{"compound": "monoclinic hafnium dioxide", "space_group": "P2_1/c, monoclinic", "system": "titanium on the hafnium site adjacent to an oxygen monovacancy (Ti_Hf–V_O), charge -1, spin 1/2, on the O site with 3 Hf at a mean 2.08 Å, about C1 symmetry, nucleus: Hf with 7 O at 2.05 to 2.24 Å, 3.55 Å from the atom with the most spin", "method": "r²SCAN on HSE06 geometries", "remark": "hardly checked against measurements for such a metal; the isotropic part lacks core polarization", "isotropic component of the ¹⁷⁷Hf hyperfine tensor [MHz]": 7.49, "dipolar ¹⁷⁷Hf hyperfine coupling constant T (A∥ = a_iso + 2T) [MHz]": -0.28}
{"compound": "amorphous SiO2 with 4.1 OH per nm²", "system": "reaction Ru(PhEt)(Et-chd) → Ru(PhEt)* + Et-chd (Ru(PhEt)(Et-chd) = (1-ethyl-1,4-cyclohexadiene)(ethylbenzene)ruthenium) at a full inhibitor layer of butylphosphonic acid (bound by BuPO3H2 + OH* → PC4H10O3* + H2O; 3.4 per nm²), less one molecule per cell,, 1.45 nm² cell, gas at 10 Pa", "method": "transition-state theory on optB88-vdW//r²SCAN+rVV10", "remark": "not checked against measurements; from a constrained structure, not a true saddle; one patch of a glass that a learned potential made; the constraint may raise the top; the separated products may be too high; the slab has a lower form; the true top may be higher; with estimated vibrations", "log10 of the net rate per site in s⁻¹ at 150 °C, ignoring competing reactions": -24.4, "log10 of the net rate per site in s⁻¹ at 250 °C, ignoring competing reactions": -19.4, "log10 of the net rate per site in s⁻¹ at 350 °C, ignoring competing reactions": -16.6}
{"compound": "hexagonal quicksilver", "space_group": "P6/mmm, hexagonal", "system": "structure optimized with r2SCAN", "method": "LAK + Boltzmann transport with a constant mean free path", "remark": "the same calculation in r2SCAN missed its lab check; the lattice has imaginary phonons at 295 K in one or more functionals", "initial slope dρ_H/dB of the ordinary Hall resistivity for B ∥ a at 295 K (negative if electron-like) [×10⁻¹⁰ m³/C]": -12.5, "ordinary weak-field Hall coefficient at 295 K with the field along the c axis (negative for electron-like carriers) [×10⁻¹⁰ m³/C]": -13.2, "direction-averaged ordinary low-field Hall coefficient RH at 295 K (negative for electrons) [×10⁻¹⁰ m³/C]": -12.7}
{"compound": "perovskite CaHfO3", "system": "(001) film at +2% biaxial strain, space group P21/m, pseudocubic axes a ≤ b", "method": "LDA", "remark": "the same calculation in r2SCAN+rVV10 missed its lab check; r2SCAN+rVV10 missed a lab check of how strain shifts anatase's soft mode", "frequency of the soft mode polarized along a [cm-1]": 106, "soft-mode frequency (E ∥ b) [cm-1]": 73, "soft-mode frequency (E ∥ c) [cm-1]": 165, "soft-mode fraction of the ionic dielectric constant along a": 0.21, "proportion of the ionic dielectric response along b arising from the soft phonon": 0.51, "relative contribution of the soft mode to the lattice dielectric constant along c": 0.15}
{"compound": "amorphous phase of TiSi2O6", "system": "reaction Ti-O + H2O → Ti-OH + H-O of one molecule with one Ti-O bond, local environment of one typical 1.79 Å bond: 4 O around the attacked Ti, 1 Si and 1 Ti on the leaving O, whose remaining bond makes 165° with that bond", "method": "r²SCAN+rVV10", "remark": "barely checked against measurements; a learned potential made the glass; other bonds change too; probably about 0.2 eV too low, to judge by coupled cluster on molecules; the search is unsure in glasses with a metal; the attacked bond doesn't fully break", "Ea (from the molecule's lowest state next to the bond) [eV]": 1.29}
{"compound": "InGaZnO4 (amorphous)", "system": "O atom (neighbours In at 2.07 Å (which has 5 O), In at 2.14 Å (6 O), In at 2.17 Å (6 O)), defect-free quenched configuration #8, spectral broadening 1 eV, measured ZnO peak used as the energy calibration standard", "method": "r²SCAN with a full core hole", "remark": "such values missed their lab check; a learned potential made the glass", "O K-edge XANES onset energy at σ = 0.25 Mb [eV]": 531.22, "center of gravity of the O K-edge absorption from 528 to 548 eV [eV]": 538.10, "position of the 1st of 2 absorption peaks at the O K edge [eV]": 532.9, "O K-edge absorption peak energy (2nd of 2 peaks) [eV]": 537.7}
{"compound": "gaseous OsOF2", "system": "name: difluorooxoosmium", "method": "binary-encounter-Bethe (BEB) theory on Hartree-Fock orbitals with an ωB97M-V threshold", "remark": "not checked against measurements; Hartree-Fock's electronic state may differ from DFT's", "12 eV total electron ionisation (EI) cross-section [Å²]": 0.186, "15 eV total electron ionisation (EI) cross-section [Å²]": 0.599, "20 eV total electron ionisation (EI) cross-section [Å²]": 1.54, "30 eV total electron ionisation (EI) cross-section [Å²]": 3.86, "50 eV total electron ionisation (EI) cross-section [Å²]": 6.18, "70 eV total electron ionisation (EI) cross-section [Å²]": 7.08}
{"compound": "gas-phase dissociative electron attachment e⁻ + GaEtCl → GaCl⁻ + C2H5", "method": "r²SCAN-D4//ωB97X-D3(BJ)", "remark": "not checked against measurements", "Eth (thermochemical, 0 K) [eV]": 0.36}
{"compound": "formation of Al(C2H5)2* and CH3CH(CH3)O* from Al(CH3CH(CH3)O)(C2H5)2* on the Al3Ti(110) surface terminated by aluminum", "method": "harmonic transition-state theory on r²SCAN+rVV10//rev-vdW-DF2", "remark": "the same calculation in rev-vdW-DF2 missed its lab check on barriers; only an estimate, as no saddle converged; a reactant or product has no intact minimum", "base-10 logarithm of the per-site reverse rate constant in s⁻¹ at 300 °C and unit coverages": 8.4}
{"compound": "monoclinic HfO2(001) between Ti3AlC(001) electrodes", "system": "Al atom (bonded to 8 Ti at 2.65 to 2.84 Å; in the electrode's outer plane) in a stack", "method": "PBEsol ΔSCF on r²SCAN geometries", "remark": "atoms' shifts narrowly missed their lab check; one small model of the interface; the stack's own moments are left out", "Al 2p core-level binding energy referenced to EF and calibrated against one experimental peak [eV]": 71.95}
{"compound": "amorphous In-Ga-O with In:Ga = 1:2", "system": "In atom (neighbours O at 2.12, 2.12, 2.13, 2.17, 2.39 and 2.47 Å; nearest metal Ga at 3.19 Å; 4.44 Å from the defect) at an O vacancy (charge +1; the missing O was bonded to 3 Ga; nearest metals Ga at 1.6 Å, Ga at 1.9 Å, Ga at 2.2 Å, In at 3.2 Å and Ga at 3.7 Å)", "method": "HSE06 on r²SCAN geometries", "remark": "a learned potential made the glass; this form is never the stable one in HSE06", "integrated s spin density within the atom's PAW sphere [electrons]": 0.005, "on-site p spin magnetisation within the PAW radius [electrons]": 0.003, "d-projected spin population within the atomic PAW sphere [electrons]": 0.001}
{"compound": "Rh-terminated CsCl-type RhAl(100) with a flat, clean surface", "system": "primitive surface cell", "method": "LAK + Boltzmann transport", "remark": "the same calculation in r2SCAN missed its lab check on pure metals", "1 - p (0 for a specular surface)": 0.016, "(ρ_film − ρ0)·t/2 for a thick film with two identical surfaces [μΩ cm nm]": 0.70, "degree of diffuse electron scattering 1 - p without relaxation (0 when purely specular)": 0.018, "(ρ − ρ_bulk)·d per surface of a thick film in the fully diffuse limit [μΩ cm nm]": 43.25}
{"compound": "Cl-terminated Si(100)-(2×1) (one Cl per dimer atom)", "system": "etch step (*Si)2(*SiCl)SnCl + Cl2(g) → (*Si)(*SiCl)SnCl2 + *SiCl (Cl2 breaking the Sn-Si back bond; Sn in place of the reacting Si atom), 1.18 nm² surface cell", "method": "HSE06-D3(BJ)//r²SCAN+rVV10", "remark": "its k-points omit Γ, so the gap may be too wide", "theoretical thin-slab bandgap (before the etch step, surface states included) [eV]": 1.92, "vacuum-aligned HOMO level of the starting slab [eV]": -6.58, "LUMO level of the slab before the etch step (E_vac = 0) [eV]": -4.66, "theoretical Eg of the thin slab with adsorbed products, surface states included [eV]": 2.00}
{"compound": "amorphous In-Zn oxide (In:Zn = 1:3)", "system": "Zn atom (bonded to 4 O; 2.44 Å from the defect) at interstitial H (charge -1; as a hydroxyl; nearest metals Zn at 2.2 Å, Zn at 2.4 Å, Zn at 2.4 Å, Zn at 2.4 Å and Zn at 2.4 Å)", "method": "r2SCAN", "remark": "not checked against measurements; a learned potential made the glass; it may ionize in a larger cell; metals trap two of the electrons, and in HSE06 such forms are almost never as stable as charge +1; without the cell's charged background, about 0.2 eV higher per unit of positive charge; with the core hole its sign may differ", "initial-state contribution to the Zn 1s binding energy shift from the average over Zn atoms in the defect-free film [eV]": 0.58, "Zn 1s BE shift (initial state only, same atom, defective minus pristine) [eV]": 0.22}
{"compound": "an isolated pair of neutral Cl and W atoms", "system": "lowest electronic state found, head-on collision, by centre-of-mass energy", "method": "scalar-relativistic r²SCAN", "remark": "not checked against measurements; lacks spin-orbit coupling, which matters here", "turning-point distance for a collision energy of 1 eV [angstrom]": 1.729, "turning-point distance for a collision energy of 3 eV [angstrom]": 1.667, "turning-point distance for a collision energy of 10 eV [angstrom]": 1.525, "turning-point distance for a collision energy of 30 eV [angstrom]": 1.323, "turning-point distance for a collision energy of 100 eV [angstrom]": 1.061}
{"compound": "Sb(CF3)Cl2⁻(g) → SbCl2⁻(g) + CF3(g)", "method": "ωB97M-V//ωB97X-D3(BJ)", "remark": "not checked against measurements; a ground state's spin is unsure", "energy of dissociation at 0 K [eV]": 2.42}
{"compound": "SiH3(NMe2) adsorbed on Mo(110), with half a layer of O in threefold hollows (2×1)", "system": "coverage 0.89 per nm², reacted: split into SiC2H8N (on Mo and O) and H (on Mo), 1 Si-H bond opened", "method": "vdW-DF2", "remark": "not checked against measurements; other products may be lower", "energy of reactive adsorption from the gas phase, negative for exothermic adsorption [eV]": -1.37}
{"compound": "w-aluminium nitride", "system": "tantalum on the aluminum site (Ta_Al), charge-state-specific ground-state geometry", "method": "HSE06", "remark": "not checked against measurements", "defect relaxation volume in charge state +2 at EF = E_VBM [Å3]": 6.4, "defect relaxation volume in charge state +2 at EF = E_CBM [Å3]": 20.4, "change in formation energy per unit tensile biaxial strain in the (001) plane for charge state +2 with the Fermi level at the valence band maximum [meV/%]": 21, "first derivative of the defect formation energy with respect to tensile strain, [100] uniaxial stress, q = +2, Fermi level pinned at the top of the valence band [meV/%]": 7}
{"compound": "adsorbed C2H2 on Rh(111) with preadsorbed Zn at 15.9 atoms/nm²", "system": "surface cell area 1.01 nm²", "method": "r²SCAN+rVV10//rev-vdW-DF2", "remark": "the same calculation in rev-vdW-DF2 missed its lab check on clean surfaces; the slab's lower magnetic state isn't used", "adsorption energy (negative values indicate binding) [eV]": -0.94, "change in adsorbate binding energy from the clean surface (positive = weakened, negative = strengthened) [eV]": 2.21}
{"compound": "gaseous CBr2I", "system": "name: dibromoiodomethyl radical", "method": "r²SCAN-D4//ωB97X-D3(BJ)", "remark": "not checked against measurements", "first vertical ionization energy [eV]": 7.80, "vertical EA [eV]": 0.90, "electron affinity E(optimized neutral) − E(optimized anion) [eV]": 2.32, "vertical detachment energy of the anion [eV]": 3.09}
{"compound": "the reaction Al(N(CH3)2)Br* → AlBr* + N(CH3)2* on Al-terminated γ-TiAl(110)", "method": "RPBE//rev-vdW-DF2", "activation energy from the adsorbed reactant [eV]": 0.85}
{"compound": "4H-carborundum", "system": "nitrogen at an interstitial site (N_i), net magnetization 0 μB (q = +1), 1 μB (q = 0)", "method": "r2SCAN", "remark": "this method missed its lab check", "charge-state transition level (+1/0) referenced to the VBM [eV]": 0.58, "charge-state transition level (+1/0) under the CBM [eV]": 2.03}
{"compound": "model Cu native oxide (Cu2O(100), [μ-OH] = 5.6 nm⁻²) vs. model SiOCH (methylated a-SiO2, [Si-CH3] = 2.8 nm⁻², [OH] = 1.4 nm⁻²)", "system": "initial uptake of bis(ethylcyclopentadienyl)ruthenium after the inhibitor aniline (100 Pa; a full layer wherever it stays), P_prec = 10 Pa", "method": "transition-state theory on r²SCAN+rVV10 (no better than guessing on published processes)", "remark": "this method missed its lab check on sticking probabilities; first steps on ideal surfaces, not a film's selectivity; one patch of a glass that a learned potential made; the slab may have a lower form; this approach missed its lab check on selectivity; uptake on SiOCH is rough; uptake on oxidised Cu is rough", "orders of magnitude in uptake-rate ratio, oxidized Cu over SiOCH, at 250 °C": -13.7, "orders of magnitude in uptake-rate ratio, oxidized Cu over SiOCH, at 350 °C": -12.1}
{"compound": "monoclinic hafnium zirconate", "space_group": "Pc, monoclinic", "system": "copper on the hafnium site (Cu_Hf), polar orthorhombic phase, Hf and Zr in alternate (001) planes, charge +1, spin 2, about C1 symmetry, nucleus: Cu with 6 O at 1.94 to 2.22 Å, part of the defect and with the most spin", "method": "HSE06", "remark": "this charge is never the stable one; a lower, rearranged state exists", "net unpaired spin inside the atomic Voronoi polyhedron [electrons]": 1.015, "PAW-sphere s spin population of the atom [electrons]": -0.012, "spin-up minus spin-down p occupation in the atom's PAW sphere [electrons]": -0.010, "d-orbital spin population in the atom's PAW sphere [electrons]": 1.043}